{"formula": "cubic Ag₄RhF₇", "sg": "F4̄3m", "xc": "DFT (r2SCAN)", "mean electron mass [electron masses]": 0.68}
{"formula": "(NH4)2CrCl5·H2O", "sg": "Pnma", "xc": "r2SCAN+U+rVV10", "mean electron mass [electron masses]": 4.30}
{"formula": "trigonal Rb₃NaCr₂Cl₉", "sg": "P3̄m1", "xc": "r2SCAN+U+rVV10", "mean electron mass [electron masses]": 0.88}
{"formula": "rhombohedral FrIO₃", "sg": "R3m", "xc": "DFT (r2SCAN)", "mean electron mass [electron masses]": 0.75}
{"formula": "monoclinic LiCo₂P₃O₁₀", "sg": "P2₁/m", "xc": "r2SCAN+U", "mean electron mass [electron masses]": 42.00}
{"formula": "monoclinic C₇H₅FN₂S", "sg": "P2₁/c", "xc": "r2SCAN+rVV10", "mean electron mass [electron masses]": 20.00}
{"formula": "RuS3O9", "sg": "Cc", "xc": "DFT (r2SCAN)", "mean electron mass [electron masses]": 3.40}
{"formula": "triclinic C₁₉H₁₅BrN₂O", "sg": "P1̄", "xc": "r2SCAN+rVV10", "mean electron mass [electron masses]": 4.60}
{"formula": "Al2Po3", "sg": "Imm2", "xc": "r2SCAN+rVV10", "mean electron mass [electron masses]": 0.10}
{"formula": "monoclinic CaEu(CN₂)Br₂", "sg": "Cm", "xc": "DFT (r2SCAN)", "mean electron mass [electron masses]": 1.60}
{"formula": "monoclinic KTlOs₂O₈", "sg": "C2/m", "xc": "DFT (r2SCAN)", "mean electron mass [electron masses]": 9.50}
{"formula": "orthorhombic bismuth fluoride", "xc": "DFT (r2SCAN)", "mean electron mass [electron masses]": 3.00}